First-principles data

formula & space group & system & method & remark & E_surf [J/m^2] \\
\hline
(010)-oriented Ni3Sn2Sb2 surface & Cm & d_slab = 4.0 Å & r2SCAN meta-GGA & - & 0.89 \\
(010)-oriented ScPdP surface & Pnma & d_slab = 7.6 Å & BLYP & doubtful: it includes the strain energy of another functional's geometry & 1.19 \\
CdHg2Zn2Te5 & R3m & (010) surface, 8.9 Å film & SevenNet-0 (machine-learned potential) & - & 0.12 \\
(010)-oriented HfZr3Nb surface & P-1 & d_slab = 21.0 Å & DFT (PBEsol) & - & 1.72 \\
(110)-oriented Zr3Pd5 surface & P4/mmm & d_slab = 12.2 Å & BEEF-vdW & doubtful: it includes the strain energy of another functional's geometry & 1.48 \\
HfSiC2 & Pmc21 & (010) surface, 6.2 Å film & HSE06 hybrid DFT & - & 2.15 \\
Ti2CrRh & P4/mmm & (110) surface, 8.5 Å film & PET-OMat-S (machine-learned potential) & - & 2.15 \\
(010)-oriented CoMnS3 surface & P21/m & d_slab = 11.4 Å & PET-OMat-S (machine-learned potential) & - & 0.65 \\
(11-20)-oriented CdSnCl6 surface & R-3 & d_slab = 9.4 Å & r2SCAN meta-GGA & - & 0.27 \\
SrAl2As2 & P63/mmc & (11-20) surface, 8.0 Å film & r2SCAN meta-GGA & - & 0.82 \\
(010)-oriented Sc3SiTe2 surface & C2/m & d_slab = 6.0 Å & SG4 & doubtful: it includes the strain energy of another functional's geometry & 1.51 \\
(100)-oriented BaLaS2F surface & P4/nmm & d_slab = 8.3 Å & PBEsol+D3(BJ) & - & 1.02 \\
(100)-oriented Ti3Pt2NiSi3 surface & Imm2 & d_slab = 8.1 Å & HSE06 hybrid DFT & doubtful: it includes the strain energy of another functional's geometry & 2.40 \\
(100)-oriented Ta3Mo surface & Pmma & d_slab = 4.6 Å & r2SCAN+SOC & doubtful: it includes the strain energy of another functional's geometry & 2.75 \\
(0001)-oriented Fe2Al surface & P-3m1 & d_slab = 12.7 Å & DFT-LDA & - & 3.19 \\
(100)-oriented HfWSi surface & Pnma & d_slab = 13.8 Å & PET-MAD-S 1.6 (machine-learned potential) & - & 3.40 \\
(100)-oriented YZnSbO surface & P4/nmm & d_slab = 4.0 Å & DFT (PBEsol) & - & 0.70 \\
(11-20)-oriented CdZn3Se2Te2 surface & R3m & d_slab = 10.5 Å & HSE06 hybrid DFT & - & 0.27 \\
(101)-oriented Ta4NbW surface & P4/mmm & d_slab = 9.3 Å & MACE-MPA-0 (machine-learned potential) & - & 2.69 \\
(001)-oriented Ag2In surface & Cmcm & d_slab = 4.8 Å & r2SCAN meta-GGA & - & 0.68 \\
(11-20)-oriented AgCrTe2 surface & R-3m & d_slab = 5.9 Å & HSE06 hybrid DFT & doubtful: it includes the strain energy of another functional's geometry & 0.47 \\
(010)-oriented PdSeI2 surface & P-1 & d_slab = 6.3 Å & r2SCAN meta-GGA & doubtful: it includes the strain energy of another functional's geometry & 0.40 \\
(010)-oriented BaRh2Si2 surface & P21/c & d_slab = 10.0 Å & DFT (PBEsol) & - & 1.40 \\
(001)-oriented CaPtSi surface & P213 & d_slab = 9.5 Å & DFT (PBEsol) & - & 1.40 \\
(010)-oriented Rh2AsBi surface & P21/c & d_slab = 9.8 Å & HSE06 hybrid DFT & doubtful: it includes the strain energy of another functional's geometry & 0.84 \\
(001)-oriented CsGaSe2 surface & C2/c & d_slab = 11.3 Å & DFT-LDA & doubtful: it includes the strain energy of another functional's geometry & 0.42 \\
(100)-oriented Ni5Ge surface & C2/m & d_slab = 7.4 Å & HISS & doubtful: it includes the strain energy of another functional's geometry & 1.31 \\
(11-20)-oriented ordered PbS0.5Te0.5 surface & R3m & d_slab = 8.5 Å & MS0 & doubtful: it includes the strain energy of another functional's geometry & 0.26 \\
(11-20)-oriented AuCuSnBi surface & P3m1 & d_slab = 6.5 Å & r2SCAN meta-GGA & - & 0.65 \\
(10-10)-oriented La2Sc surface & R32 & d_slab = 7.1 Å & PET-OMat-S (machine-learned potential) & - & 0.74 \\
(100)-oriented RhPt2Zn surface & I4/mmm & d_slab = 5.8 Å & optPBE-vdW & doubtful: it includes the strain energy of another functional's geometry & 1.83 \\
(110)-oriented SrLaCoH6 surface & F-43m & d_slab = 10.3 Å & rMS-RPBEl & doubtful: it includes the strain energy of another functional's geometry & 0.63 \\